Relaxed structures from a DFT study of an O vacancy near the interface of Al2O3 on Ge(001)

They can include metastable forms and reference structures, such as a clean host or a free molecule. Learned potentials proposed many of the starting structures, and made any amorphous part.

A periodic cell (Al104Ge192H8O179), relaxed in HSE06:
483
Lattice="11.3521 11.3521 0 -11.3521 11.3521 0 0.9681 0.4424 29.8057" pbc="T T T"
O 8.451 8.595 0.027
O -2.821 8.728 0.068
Ge 5.004 10.553 0.415
Ge -6.384 10.529 0.462
Ge 2.055 13.322 0.53
Ge -7.427 15.242 0.502
Ge 4.386 15.588 0.488
Ge -0.747 4.819 0.739
Ge -3.931 12.781 0.658
Ge 7.466 12.761 0.663
Ge -9.19 13.282 0.669
Ge -0.775 16.204 0.747
Ge 1.044 6.534 0.785
Ge -3.882 7.433 0.813
Ge 1.059 17.879 0.818
Ge -4.005 18.675 0.782
Ge -1.538 20.962 0.822
Ge -1.481 9.705 0.851
Ge -5.443 14.336 1.832
Ge 3.332 11.64 1.886
Ge 5.966 14.273 1.913
Ge 0.296 14.382 1.947
Ge 0.3 2.974 1.951
Ge 2.993 5.665 1.961
Ge -5.516 8.776 1.988
Ge 5.789 8.756 1.96
Ge -8.063 11.547 1.979
Ge 3.065 17.091 1.967
Ge -2.508 5.817 2.081
Ge 0.226 8.462 2.069
Ge 8.744 11.358 2.146
Ge -2.551 17.158 2.092
Ge 0.199 19.79 2.076
Ge -2.596 11.429 2.153
Ge 1.739 10.103 3.217
Ge -6.891 7.245 3.341
Ge 4.421 7.203 3.3
Ge -9.639 10.053 3.269
Ge -1.1 1.499 3.371
Ge -4.026 4.392 3.362
Ge -1.083 12.89 3.383
Ge -4.065 15.729 3.353
Ge 1.681 4.297 3.513
Ge -4.027 10.018 3.529
Ge 7.299 9.967 3.518
Ge -6.744 12.948 3.462
Ge 4.616 12.934 3.486
Ge 1.749 15.662 3.479
Ge -1.194 7.22 3.609
Ge -1.215 18.552 3.612
Ge -2.575 2.939 4.769
Ge -5.427 5.837 4.783
Ge 5.904 5.835 4.775
Ge -8.291 8.642 4.792
Ge 3.058 8.648 4.753
Ge -11.022 11.457 4.794
Ge 0.348 11.469 4.779
Ge -2.583 14.308 4.771
Ge 0.263 5.748 4.9
Ge -5.388 11.502 4.897
Ge 5.958 11.462 4.898
Ge -8.212 14.289 4.9
Ge 3.151 14.288 4.907
Ge 0.284 17.089 4.874
Ge -2.602 8.65 4.961
Ge -2.614 19.985 4.968
Ge 1.673 7.231 6.247
Ge 4.495 10.029 6.229
Ge -6.853 10.057 6.229
Ge -1.166 15.695 6.248
Ge -1.177 4.337 6.257
Ge -4.024 7.2 6.298
Ge -1.114 10.091 6.253
Ge -9.637 12.86 6.28
Ge -3.948 12.905 6.278
Ge 1.719 12.862 6.282
Ge 7.395 12.892 6.267
Ge -6.814 15.762 6.257
Ge 4.551 15.763 6.259
Ge -4.038 18.538 6.3
Ge 1.675 18.567 6.256
Ge -1.127 21.433 6.259
Ge 0.263 2.945 7.672
Ge -2.573 5.772 7.68
Ge 3.115 5.821 7.671
Ge 0.259 8.639 7.681
Ge 5.914 8.644 7.684
Ge -5.436 8.656 7.676
Ge -8.228 11.447 7.698
Ge 3.126 11.439 7.693
Ge -2.525 11.495 7.697
Ge 8.819 11.491 7.697
Ge -5.39 14.334 7.676
Ge 0.263 14.297 7.671
Ge 5.963 14.324 7.674
Ge -2.568 17.124 7.677
Ge 3.117 17.163 7.676
Ge 0.256 19.983 7.68
Ge 1.687 4.387 9.085
Ge -1.161 7.207 9.108
Ge 4.514 7.232 9.103
Ge 1.686 10.046 9.09
Ge -3.982 10.064 9.09
Ge 7.366 10.061 9.092
Ge -6.805 12.891 9.1
Ge -1.126 12.906 9.126
Ge 4.547 12.885 9.098
Ge 10.223 12.905 9.123
Ge -3.96 15.719 9.106
Ge 1.688 15.733 9.088
Ge 7.387 15.717 9.105
Ge -1.163 18.559 9.111
Ge 4.516 18.59 9.095
Ge 1.683 21.396 9.086
Ge 3.081 2.932 10.512
Ge 0.287 5.807 10.542
Ge 5.973 5.819 10.471
Ge -2.584 8.636 10.531
Ge 3.081 8.634 10.51
Ge 8.768 8.636 10.534
Ge -5.357 11.507 10.545
Ge 0.31 11.487 10.507
Ge 5.994 11.504 10.547
Ge 11.658 11.486 10.505
Ge -2.558 14.308 10.544
Ge 3.082 14.277 10.512
Ge 8.794 14.308 10.542
Ge 0.288 17.158 10.541
Ge 5.969 17.171 10.466
Ge 3.081 19.986 10.506
Ge 4.55 4.384 11.822
Ge 4.548 15.737 11.82
Ge -1.106 4.341 11.949
Ge -6.855 10.073 11.873
Ge -1.138 10.104 11.881
Ge 4.499 10.072 11.877
Ge 10.212 10.106 11.884
Ge -1.103 15.694 11.949
Ge 1.677 1.518 12.004
Ge -4.016 7.206 11.957
Ge 7.336 7.208 11.961
Ge 1.682 7.261 11.983
Ge -3.926 12.902 12.021
Ge 1.681 12.868 12.007
Ge 7.426 12.903 12.019
Ge 1.682 18.614 11.982
Ge -2.526 5.777 13.326
Ge 3.168 5.766 13.263
Ge -5.499 8.659 13.307
Ge 5.854 8.661 13.313
Ge -5.423 14.395 13.315
Ge 5.932 14.398 13.313
Ge -2.524 17.13 13.325
Ge 3.167 17.119 13.261
Ge 0.258 8.77 13.36
Ge -8.222 11.427 13.399
Ge 3.134 11.427 13.402
Ge -2.411 11.5 13.423
Ge 8.939 11.502 13.427
Ge 0.258 20.122 13.361
Ge 0.198 2.87 13.465
Ge 0.202 14.224 13.463
Ge -4.016 10.089 14.604
Ge 7.334 10.094 14.611
Ge 1.791 4.313 14.653
Ge -1.176 7.312 14.689
Ge -6.713 12.847 14.723
Ge 4.645 12.851 14.721
Ge 1.792 15.667 14.655
Ge -1.178 18.666 14.689
Ge 4.47 7.195 14.76
Ge -3.895 15.676 14.778
Ge 7.46 15.672 14.782
Ge 4.471 18.546 14.759
Ge 1.639 10.149 14.922
Ge 1.638 21.502 14.925
Ge -1.231 12.98 15.14
Ge 10.12 12.977 15.148
Ge 0.41 5.898 15.839
Ge 0.407 17.251 15.84
Ge -5.085 6.055 16.002
Ge 6.268 6.058 16.002
Ge -2.811 8.579 16.039
Ge 8.544 8.583 16.042
Ge -4.916 11.845 15.98
Ge 6.437 11.851 15.99
Ge -8.254 14.143 16.113
Ge 3.105 14.146 16.112
Ge 2.783 8.358 16.162
Ge 2.782 19.709 16.16
Ge -3.432 13.825 16.382
Ge 7.928 13.826 16.401
Ge 0.573 0.443 16.58
Ge 0.575 11.799 16.565
O -3.894 7.244 16.681
O 7.457 7.249 16.682
O 1.501 7.066 16.825
O 1.495 18.424 16.825
H -0.307 5.221 17.024
H -0.308 16.572 17.024
O 1.766 1.911 17.097
O 1.773 13.263 17.093
O -2.251 9.488 17.386
O 9.111 9.49 17.388
H -5.436 11.482 17.357
H 5.9 11.483 17.358
O -4.97 14.489 17.372
O 6.404 14.512 17.387
O -7.753 9.104 17.471
O 3.605 9.116 17.464
O 3.583 3.544 17.648
O 3.589 14.898 17.65
O 5.788 5.848 17.725
O 5.782 17.203 17.726
O -2.642 13.682 18.05
O 0.349 10.999 18.071
O 8.721 13.683 18.072
O 0.362 22.356 18.093
O -4.87 9.15 18.212
O 6.497 9.16 18.209
Al -6.098 15.574 18.397
Al 5.261 15.578 18.408
Al 1.848 3.152 18.58
Al 0.992 6.762 18.59
Al -4.744 7.349 18.556
Al 6.61 7.356 18.554
Al 1.855 14.51 18.575
Al 0.993 18.118 18.59
Al -6.563 9.168 18.698
Al 4.801 9.185 18.685
O 1.692 5.095 18.813
O 1.697 16.454 18.809
O 0.067 3.066 18.991
Al -2.992 9.361 18.994
Al 8.367 9.37 18.997
Al -4.299 13.755 18.975
Al 7.075 13.781 18.995
O 0.071 14.423 18.973
O 1.264 8.333 19.178
O -5.555 12.608 19.208
O 5.815 12.638 19.204
O 1.271 19.684 19.191
O -0.593 6.208 19.337
O -0.593 17.563 19.336
O -3.203 7.571 19.4
Al 0.348 9.788 19.373
O -3.202 18.928 19.401
Al 0.353 21.138 19.392
Al -1.475 13.581 19.525
O -6.279 7.675 19.59
O 5.069 7.692 19.578
Al 9.881 13.579 19.559
O -4.752 15.294 19.717
O 6.614 15.316 19.738
O 4.37 4.782 19.824
O -1.28 9.161 19.839
O 4.374 16.126 19.837
O -1.278 20.515 19.839
O -6.891 10.388 19.932
O 4.482 10.425 19.897
Al -0.136 4.584 20.038
O -3.63 10.653 20.042
O 7.74 10.667 20.047
Al -0.139 15.936 20.029
O 2.497 3.016 20.23
Al -5.316 11.28 20.213
Al 6.059 11.301 20.196
O 2.499 14.378 20.229
Al 2.717 4.934 20.334
Al -1.555 7.434 20.338
O -3.232 13.238 20.338
Al 2.716 16.293 20.331
Al -1.553 18.792 20.333
O 8.126 13.258 20.37
O -1.069 12.055 20.537
O 10.276 12.06 20.58
O -1.564 3.746 20.697
O 1.377 10.722 20.669
O -1.571 15.088 20.669
O 1.365 22.049 20.711
Al 3.119 10.518 21.048
O 2.967 6.585 21.088
Al -8.247 10.473 21.098
Al -5.718 15.786 21.122
Al 5.634 15.78 21.143
O 2.97 17.935 21.091
O 1.078 4.971 21.284
Al 4.533 7.511 21.271
Al -2.784 11.66 21.331
O 1.069 16.332 21.279
Al 4.546 18.854 21.284
Al 8.539 11.683 21.373
Al 0.287 11.806 21.637
Al -2.927 14.463 21.597
Al 8.434 14.481 21.633
O 5.672 6.138 21.68
O -0.175 7.37 21.725
Al 11.633 11.798 21.675
O 5.661 17.472 21.713
O -0.172 18.746 21.722
O -2.561 6.964 21.828
O -2.559 18.341 21.83
Al 2.731 2.387 21.872
Al 1.409 6.615 21.93
Al 2.747 13.755 21.871
Al 1.407 17.977 21.924
O -7.827 8.996 22.024
O 3.525 9.037 21.957
O -5.081 11.503 21.987
O 6.316 11.562 21.965
O -7.891 12.004 22.015
O 3.486 12.03 21.992
O -6.762 14.64 22.041
O -5.1 8.494 22.118
O 6.282 8.536 22.086
O 4.59 14.643 22.07
Al -4.264 6.963 22.292
Al 7.085 6.996 22.265
O 0.995 13.25 22.32
O -4.068 15.579 22.298
O 0.99 1.893 22.352
O 7.28 15.572 22.351
O -2.501 13.013 22.553
O 8.848 13.037 22.6
O -2.84 10.326 22.652
O 8.516 10.349 22.699
Al 4.958 12 23.024
Al -1.294 7.081 23.064
Al -4.581 9.861 23.1
Al 6.785 9.866 23.119
O -0.057 10.889 23.136
Al -6.433 11.94 23.056
Al -1.295 18.479 23.059
O 11.303 10.905 23.191
O 2.604 3.253 23.494
O 2.596 14.613 23.497
O 1.729 6.707 23.589
O 1.717 18.07 23.587
Al 3.875 9.145 23.699
Al -7.49 9.073 23.783
O 5.149 10.422 23.831
Al -7.028 14.789 23.779
Al 4.317 14.816 23.817
Al -1.572 10.235 23.927
O -6.224 10.373 23.87
O -3.988 17.795 23.943
O -3.94 6.431 23.963
Al 9.787 10.261 23.978
Al 0.916 14.054 24.039
Al 0.938 2.7 24.087
Al -4.226 15.938 24.051
Al 7.133 15.935 24.115
O -0.928 5.769 24.243
O 4.494 7.647 24.191
O -1.335 8.45 24.167
O -0.96 17.155 24.224
O -1.342 19.822 24.197
O -6.506 13.168 24.306
Al -2.447 13.175 24.266
O 4.864 13.191 24.312
Al 8.911 13.196 24.316
O -1.029 14.25 24.394
O 4.432 18.949 24.403
O -1.006 2.901 24.463
Al 1.061 10.928 24.549
O -3.954 14.108 24.484
O -6.04 16.118 24.467
O 5.319 16.125 24.54
O 2.62 10.06 24.618
O 7.409 14.119 24.574
Al 1.076 22.295 24.604
Al 0.819 5.918 24.738
O -8.738 10.043 24.669
Al 0.782 17.295 24.725
O -4.211 9.108 24.829
O 7.122 9.093 24.858
O -2.291 11.544 24.953
O 9.063 11.564 25.008
O 1.331 12.6 25.045
O 1.368 1.262 25.104
O 0.953 4.244 25.23
Al 4.878 6.381 25.24
O 0.871 15.607 25.174
Al -1.378 4.403 25.426
Al 7.608 7.432 25.387
Al -3.711 7.463 25.378
Al -1.392 15.751 25.359
Al 4.899 17.692 25.451
O -0.103 10.061 25.57
O -3.18 16.051 25.618
O -0.094 21.412 25.611
O -3.159 4.708 25.687
Al -0.639 8.264 25.924
Al -0.653 19.606 25.947
Al -6.144 12.814 26.046
O 0.659 6.998 26.135
O -4.745 11.719 26.146
Al 5.217 12.824 26.053
O 0.665 18.348 26.141
O 6.621 11.729 26.192
Al -3.998 14.553 26.224
Al -4.932 9.967 26.259
Al 6.443 9.98 26.288
Al 3.266 10.196 26.346
Al 7.35 14.582 26.329
O 3.617 6.025 26.399
O 6.255 6.8 26.431
O -2.303 7.633 26.402
Al -8.099 10.172 26.398
O -2.336 18.936 26.414
O -5.014 6.881 26.476
O -7.597 11.954 26.494
O 3.741 11.968 26.462
Al -2.927 11.643 26.677
Al 8.442 11.665 26.743
O 2.755 14.478 26.674
O 3.757 17.245 26.733
O 2.89 3.153 26.777
Al -9.161 12.844 26.828
Al 2.127 12.819 26.752
O -2.778 13.47 26.777
O -5.608 14.314 26.775
O 5.718 14.31 26.828
O 4.885 9.616 26.937
O 8.584 13.497 26.877
Al 1.002 3.89 27.024
O 2.734 8.592 26.964
O -6.469 9.612 26.96
Al 0.897 15.207 26.95
O -0.913 15.415 27.027
O 2.747 19.885 26.993
O -0.832 4.084 27.079
Al 2.125 6.92 27.228
O 1.697 11.013 27.215
O 7.928 9.936 27.34
O -3.43 9.954 27.303
O -9.638 11.011 27.267
Al 2.133 18.211 27.276
Al 3.624 4.585 27.432
Al -0.077 10.569 27.415
Al -0.069 21.895 27.448
O 0.655 2.218 27.536
O 0.573 13.534 27.468
O -0.648 8.913 27.635
O -1.364 11.73 27.56
O 10.033 11.751 27.584
Al 3.418 15.735 27.642
O -0.698 20.245 27.647
Al -1.217 13.617 27.727
Al 10.196 13.638 27.769
O 1.91 5.158 27.891
Al -2.372 8.66 27.933
O 1.744 16.465 27.868
Al 8.922 8.574 27.955
Al 6.11 6.703 28.218
Al -4.976 6.833 28.284
Al 3.821 8.673 28.449
Al 3.857 19.975 28.463
O 5.079 5.059 28.579
O -3.365 7.466 28.892
H -5.827 10.491 28.902
H 5.552 10.505 28.861
O 6.227 16.558 28.897
O -3.533 18.627 28.869
O 2.471 7.418 28.957
Al -9.22 11.078 29.04
Al 2.117 11.079 28.984
O 2.564 12.753 28.996
O 2.528 18.68 28.987
O -6.123 7.794 29.073
O 5.163 7.795 29.069
O -8.698 12.745 29.071
H -0.356 4.983 29.167
H -0.379 16.344 29.18
O 0.413 10.779 29.287
O 0.412 22.079 29.312
O -1.853 13.946 29.352
O 9.589 13.939 29.415
O 3.937 15.138 29.376
O -8.074 9.93 29.482
O 3.298 9.992 29.468
O -4.117 12.09 29.72
O 7.292 12.088 29.671

A periodic cell (Al104Ge192H8O179, charge -1, net moment 1 μB), relaxed in HSE06:
483
Lattice="11.3521 11.3521 0 -11.3521 11.3521 0 0.9681 0.4424 29.8057" pbc="T T T"
O -2.822 8.716 0.072
O 8.54 8.74 0.08
Ge -7.212 15.394 0.061
Ge 5.018 10.53 0.439
Ge -6.357 10.512 0.473
Ge 2.051 13.294 0.52
Ge 4.38 15.576 0.487
Ge -9.144 13.262 0.588
Ge -3.955 12.804 0.686
Ge 7.463 12.759 0.683
Ge -0.714 4.808 0.754
Ge 1.102 6.511 0.799
Ge -3.872 7.411 0.821
Ge -0.773 16.207 0.751
Ge 1.059 17.884 0.816
Ge -3.883 18.793 0.809
Ge -1.483 9.698 0.86
Ge -1.468 21.058 0.873
Ge 3.124 5.606 1.822
Ge -5.56 14.333 1.773
Ge 0.344 2.941 1.922
Ge 3.331 11.624 1.888
Ge 5.966 14.275 1.922
Ge 0.293 14.369 1.935
Ge -5.497 8.759 2.001
Ge 5.829 8.765 1.992
Ge -8.071 11.517 1.957
Ge 3.066 17.088 1.964
Ge -2.485 5.802 2.084
Ge 0.237 8.445 2.054
Ge -2.544 17.165 2.096
Ge 0.225 19.801 2.089
Ge -2.606 11.425 2.152
Ge 8.773 11.41 2.191
Ge 1.739 10.089 3.215
Ge -6.883 7.234 3.347
Ge 4.428 7.179 3.261
Ge -9.611 10.033 3.285
Ge -4.105 15.702 3.287
Ge -1.073 1.539 3.399
Ge 1.769 4.292 3.425
Ge -4.013 4.388 3.369
Ge -6.745 12.918 3.439
Ge -1.086 12.879 3.378
Ge -4.009 10 3.539
Ge 7.326 9.992 3.535
Ge 4.616 12.926 3.486
Ge 1.751 15.651 3.469
Ge -1.17 7.206 3.608
Ge -1.201 18.551 3.611
Ge 3.08 8.632 4.731
Ge -2.6 14.314 4.736
Ge -5.438 17.177 4.746
Ge -2.564 2.949 4.791
Ge 0.321 5.718 4.847
Ge -5.418 5.829 4.787
Ge -8.278 8.624 4.812
Ge -11.005 11.453 4.792
Ge 0.352 11.464 4.773
Ge -5.392 11.483 4.884
Ge 5.967 11.47 4.908
Ge -8.197 14.273 4.876
Ge 3.153 14.283 4.905
Ge 0.292 17.082 4.872
Ge -2.582 8.632 4.963
Ge -2.598 19.985 4.973
Ge -1.14 4.347 6.243
Ge 1.688 7.219 6.223
Ge -6.838 10.043 6.235
Ge 4.502 10.022 6.219
Ge -1.104 10.084 6.25
Ge -1.173 15.686 6.228
Ge -6.803 15.752 6.233
Ge -4.011 7.191 6.301
Ge -9.622 12.86 6.273
Ge -3.949 12.898 6.254
Ge 1.723 12.855 6.279
Ge 7.403 12.898 6.279
Ge 4.557 15.755 6.26
Ge -4.034 18.527 6.282
Ge 1.684 18.549 6.265
Ge -1.111 21.432 6.26
Ge 0.275 2.939 7.666
Ge -2.549 5.768 7.673
Ge 3.127 5.81 7.654
Ge -5.424 8.645 7.68
Ge 0.275 8.626 7.667
Ge 5.922 8.635 7.673
Ge -8.218 11.443 7.693
Ge 3.134 11.432 7.686
Ge -2.524 11.493 7.683
Ge 8.827 11.486 7.698
Ge -5.384 14.328 7.662
Ge 0.26 14.292 7.659
Ge 5.967 14.321 7.682
Ge -2.564 17.119 7.666
Ge 3.124 17.149 7.683
Ge 0.264 19.976 7.681
Ge 1.698 4.383 9.077
Ge -1.15 7.206 9.104
Ge 4.519 7.224 9.091
Ge 1.693 10.037 9.081
Ge -3.974 10.061 9.086
Ge 7.37 10.053 9.086
Ge -6.795 12.887 9.093
Ge -1.125 12.899 9.118
Ge 4.549 12.877 9.099
Ge 10.231 12.903 9.119
Ge -3.956 15.712 9.095
Ge 1.687 15.721 9.086
Ge 7.402 15.715 9.1
Ge -1.16 18.55 9.106
Ge 4.524 18.58 9.097
Ge 1.694 21.392 9.082
Ge 3.089 2.927 10.506
Ge 0.296 5.801 10.536
Ge 5.978 5.811 10.462
Ge -2.575 8.633 10.527
Ge 3.087 8.626 10.503
Ge 8.771 8.628 10.53
Ge -5.352 11.503 10.541
Ge 0.313 11.479 10.498
Ge 5.998 11.496 10.544
Ge 11.665 11.48 10.499
Ge -2.554 14.303 10.538
Ge 3.081 14.267 10.512
Ge 8.8 14.303 10.541
Ge 0.289 17.15 10.538
Ge 5.98 17.164 10.465
Ge 3.087 19.98 10.504
Ge 4.555 4.381 11.819
Ge 4.553 15.73 11.815
Ge -1.099 4.339 11.946
Ge -6.849 10.069 11.87
Ge -1.134 10.102 11.879
Ge 4.5 10.065 11.874
Ge 10.216 10.1 11.877
Ge -1.103 15.687 11.948
Ge 1.683 1.514 11.998
Ge -4.01 7.204 11.954
Ge 7.338 7.2 11.957
Ge 1.686 7.257 11.98
Ge -3.923 12.899 12.017
Ge 1.679 12.859 12.005
Ge 7.429 12.898 12.016
Ge 1.685 18.608 11.977
Ge -2.522 5.774 13.323
Ge 3.171 5.762 13.26
Ge -5.495 8.655 13.306
Ge 5.855 8.653 13.309
Ge -5.419 14.391 13.313
Ge 5.931 14.39 13.311
Ge -2.524 17.123 13.325
Ge 3.17 17.113 13.257
Ge 0.26 8.766 13.358
Ge -8.219 11.423 13.395
Ge 3.133 11.419 13.399
Ge -2.408 11.498 13.421
Ge 8.944 11.496 13.42
Ge 0.259 20.117 13.357
Ge 0.203 2.865 13.46
Ge 0.201 14.216 13.463
Ge -4.015 10.088 14.6
Ge 7.336 10.089 14.602
Ge 1.793 4.309 14.651
Ge -1.177 7.311 14.69
Ge -6.712 12.845 14.721
Ge 4.64 12.844 14.722
Ge 1.793 15.661 14.65
Ge -1.178 18.662 14.687
Ge 4.47 7.19 14.76
Ge -3.894 15.669 14.782
Ge 7.459 15.671 14.778
Ge 4.47 18.543 14.756
Ge 1.638 10.145 14.923
Ge 1.639 21.498 14.92
Ge -1.234 12.976 15.144
Ge 10.121 12.974 15.141
Ge 0.409 5.894 15.837
Ge 0.408 17.246 15.834
Ge -5.088 6.053 16.001
Ge 6.265 6.052 16.002
Ge -2.812 8.581 16.041
Ge 8.54 8.58 16.038
Ge -4.916 11.843 15.98
Ge 6.438 11.846 15.981
Ge -8.253 14.14 16.115
Ge 3.099 14.14 16.114
Ge 2.78 8.354 16.16
Ge 2.781 19.705 16.159
Ge -3.433 13.82 16.392
Ge 7.925 13.824 16.388
Ge 0.572 0.438 16.573
Ge 0.569 11.791 16.571
O -3.903 7.249 16.681
O 7.45 7.249 16.68
O 1.497 7.063 16.826
O 1.496 18.415 16.823
H -0.309 5.213 17.018
H -0.31 16.566 17.016
O 1.766 1.907 17.098
O 1.764 13.26 17.097
O -2.26 9.493 17.389
O 9.098 9.491 17.385
H -5.438 11.472 17.355
H 5.914 11.477 17.355
O -4.97 14.491 17.384
O 6.391 14.501 17.382
O -7.758 9.106 17.47
O 3.595 9.112 17.467
O 3.581 3.541 17.652
O 5.786 5.844 17.728
O 3.584 14.892 17.651
O 5.782 17.198 17.726
O 0.349 10.998 18.083
O -2.648 13.673 18.062
O 8.713 13.681 18.059
O 0.358 22.347 18.084
O -4.875 9.155 18.215
O 6.482 9.158 18.211
Al -6.1 15.573 18.405
Al 5.253 15.573 18.404
Al 1.845 3.15 18.581
Al 0.988 6.759 18.589
Al -4.751 7.351 18.551
Al 6.602 7.354 18.551
Al 1.841 14.501 18.578
Al 0.988 18.106 18.587
Al -6.569 9.172 18.697
Al 4.788 9.178 18.691
O 1.689 5.093 18.811
O 1.69 16.441 18.805
O 0.063 3.065 18.986
Al -2.999 9.365 18.999
Al 8.357 9.367 18.994
Al -4.304 13.753 18.985
Al 7.059 13.766 18.982
O 0.057 14.413 18.986
O 1.259 8.327 19.184
O -5.559 12.604 19.21
O 5.801 12.621 19.203
O 1.261 19.674 19.184
O -0.6 6.206 19.333
O -0.601 17.554 19.331
O -3.21 7.571 19.395
Al 0.343 9.782 19.382
O -3.208 18.925 19.392
Al 0.348 21.131 19.384
Al -1.488 13.573 19.545
Al 9.871 13.579 19.544
O -6.29 7.676 19.583
O 5.06 7.683 19.578
O -4.757 15.29 19.735
O 6.6 15.299 19.737
O 4.365 4.78 19.829
O -1.287 9.158 19.839
O 4.365 16.126 19.831
O -1.284 20.511 19.835
O -6.895 10.389 19.932
O 4.463 10.408 19.914
Al -0.147 4.581 20.033
O 7.725 10.66 20.045
Al -0.154 15.928 20.034
O -3.635 10.649 20.058
O 2.493 3.015 20.232
Al -5.32 11.278 20.219
Al 6.041 11.29 20.205
O 2.491 14.367 20.229
Al 2.71 4.931 20.335
Al -1.563 7.432 20.333
O 8.119 13.246 20.349
Al 2.708 16.28 20.33
Al -1.559 18.786 20.328
O -3.242 13.238 20.352
O -1.088 12.055 20.566
O 10.274 12.059 20.564
O -1.581 3.744 20.681
O 1.362 10.706 20.689
O -1.587 15.089 20.682
O 1.363 22.047 20.699
O 2.957 6.579 21.09
Al -8.251 10.475 21.097
Al 3.104 10.495 21.073
Al -5.729 15.784 21.138
Al 5.621 15.78 21.141
O 2.956 17.927 21.084
O 1.065 4.969 21.28
Al 4.529 7.504 21.272
O 1.062 16.318 21.276
Al 4.527 18.849 21.273
Al -2.809 11.666 21.362
Al 8.55 11.674 21.352
Al -2.948 14.47 21.61
Al 8.41 14.478 21.609
O 5.662 6.133 21.689
O -0.189 7.371 21.721
Al 0.273 11.797 21.656
Al 11.63 11.796 21.661
O 5.652 17.477 21.702
O -0.182 18.726 21.716
O -2.577 6.974 21.821
O -2.568 18.332 21.816
Al 2.731 2.394 21.879
Al 1.395 6.612 21.928
Al 2.727 13.749 21.878
Al 1.396 17.96 21.924
O -7.836 8.99 22.014
O 3.516 9.012 21.984
O -5.085 11.516 21.991
O 6.281 11.535 21.976
O -7.896 12.007 22.014
O 3.462 12.018 22.002
O -5.106 8.506 22.119
O 6.261 8.522 22.093
O -6.784 14.655 22.058
O 4.568 14.652 22.067
O 0.983 1.893 22.337
Al -4.279 6.973 22.288
Al 7.08 6.987 22.273
O 0.977 13.247 22.33
O -4.089 15.571 22.332
O 7.264 15.573 22.335
O -2.548 13.027 22.581
O 8.822 13.033 22.574
O -2.851 10.339 22.685
O 8.511 10.346 22.671
Al 4.924 11.97 23.042
Al -1.315 7.1 23.06
Al -4.589 9.863 23.117
Al 6.772 9.873 23.101
Al -6.44 11.949 23.059
Al -1.308 18.459 23.055
O -0.073 10.894 23.157
O 11.29 10.896 23.166
O 2.589 3.251 23.503
O 2.58 14.605 23.502
O 1.708 6.7 23.587
O 1.71 18.044 23.585
Al 3.86 9.103 23.735
Al -7.496 9.068 23.773
O 5.126 10.396 23.843
Al -7.041 14.811 23.805
Al 4.301 14.81 23.815
O -6.238 10.376 23.864
O -3.953 17.799 23.941
O -3.958 6.438 23.956
Al -1.585 10.254 23.974
Al 9.773 10.253 23.962
Al 0.915 2.691 24.069
Al 0.901 14.046 24.057
Al -4.234 15.943 24.093
Al 7.113 15.937 24.099
O -0.967 5.782 24.231
O -1.353 8.458 24.174
O -0.97 17.141 24.228
O -1.336 19.815 24.171
O 4.461 7.619 24.294
O -6.512 13.18 24.305
Al -2.491 13.194 24.296
O 4.836 13.18 24.308
Al 8.88 13.192 24.289
O -1.042 2.895 24.427
O -1.057 14.249 24.421
O 4.427 18.944 24.392
O -6.042 16.135 24.504
O 5.304 16.123 24.528
O 2.598 10.041 24.628
Al 1.049 10.923 24.568
O -3.98 14.128 24.57
O 7.382 14.116 24.552
Al 1.058 22.279 24.581
Al 0.775 5.925 24.729
O -8.757 10.025 24.651
Al 0.772 17.278 24.728
O -4.226 9.113 24.842
O 7.148 9.125 24.822
O -2.325 11.569 24.989
O 9.045 11.566 24.982
O 1.329 1.244 25.081
O 1.316 12.594 25.063
O 0.881 4.242 25.193
O 0.864 15.593 25.185
Al -1.409 4.394 25.393
Al 4.917 6.384 25.365
Al -3.725 7.463 25.379
Al 7.653 7.474 25.361
Al -1.415 15.75 25.387
Al 4.89 17.688 25.446
O -0.142 10.071 25.574
O -0.12 21.42 25.592
O -3.188 4.704 25.665
O -3.19 16.074 25.66
Al -0.654 8.262 25.932
Al -0.627 19.621 25.938
Al -6.171 12.822 26.05
O 0.651 6.997 26.13
Al 5.186 12.815 26.051
O 0.667 18.342 26.135
O -4.772 11.729 26.174
O 6.595 11.729 26.162
Al -4.938 9.975 26.278
Al 6.434 9.976 26.26
Al -4.045 14.611 26.33
Al 7.318 14.578 26.309
O 6.336 6.895 26.432
O -2.32 7.636 26.407
Al -8.108 10.156 26.38
Al 3.254 10.167 26.357
O -2.301 19.001 26.4
O -5.023 6.871 26.473
O -7.623 11.941 26.46
O 3.722 11.947 26.465
O 3.714 5.951 26.579
O 2.779 3.113 26.673
Al -2.959 11.672 26.722
Al 8.416 11.67 26.713
O 2.746 14.458 26.683
O 3.752 17.228 26.724
Al -9.207 12.805 26.811
Al 2.115 12.8 26.781
O -5.694 14.335 26.805
O 5.686 14.31 26.811
O 2.755 8.537 26.943
O 4.886 9.607 26.925
O -2.841 13.495 26.884
O 8.542 13.49 26.867
Al 0.916 3.847 26.974
O -0.895 4.056 27.049
O -6.479 9.606 26.956
Al 0.892 15.191 26.963
O -0.915 15.406 27.046
O 2.751 19.865 26.975
Al 2.122 6.881 27.244
O -9.648 10.982 27.245
O 1.685 10.979 27.213
O -3.441 9.961 27.32
O 7.928 9.968 27.309
Al 2.132 18.197 27.274
Al -0.096 10.573 27.43
Al -0.072 21.924 27.449
O 0.596 2.181 27.512
Al 3.477 4.451 27.488
O 0.566 13.523 27.494
O -0.66 8.912 27.638
O -1.377 11.741 27.572
O 9.997 11.742 27.572
Al 3.421 15.719 27.638
O -0.638 20.262 27.654
O 1.799 5.119 27.841
Al -1.231 13.623 27.771
Al 10.147 13.624 27.765
Al -2.384 8.662 27.947
Al 8.985 8.672 27.938
O 1.746 16.453 27.867
Al 6.416 6.782 28.25
Al -4.976 6.818 28.283
Al 3.876 8.604 28.411
Al 3.859 19.966 28.448
O -4.956 16.493 28.815
O -3.369 7.455 28.897
O 7.993 7.485 28.886
H -5.799 10.445 28.924
H 5.57 10.474 28.887
O 6.219 16.542 28.89
O 2.497 7.362 28.95
O 5.219 7.717 29.002
Al 2.13 11.025 28.982
Al -9.207 11.071 29.02
O -8.704 12.733 28.991
O 2.577 12.706 28.989
O 2.526 18.675 28.981
O -6.128 7.779 29.063
H -0.351 4.987 29.192
H -0.375 16.354 29.182
O 0.417 10.763 29.292
O 0.426 22.148 29.314
O 3.32 9.929 29.422
O -1.803 13.922 29.42
O 9.56 13.937 29.408
O 3.936 15.117 29.372
O -8.074 9.917 29.466
O -4.085 12.06 29.722
O 7.29 12.084 29.698
